crystal, theory, remark, activation barrier relative to the adsorbed reactant [eV]
reaction RuCp(CO)2* → RuCp(CO)* + CO* on Ru(0001), r2SCAN+rVV10//rev-vdW-DF2, the same calculation in rev-vdW-DF2 missed its lab check, 0.34
the reaction SiHOH* → SiOH* + H* on Mo(321), optB88-vdW//rev-vdW-DF2, the same calculation in rev-vdW-DF2 missed its lab check, 0.03